LaSbS (space group No. 129) by r2SCAN+rVV10 -> S 3p electron count per atom (filled states) 4.6, band center ε_3p − E_F of occupied S states -3.15 eV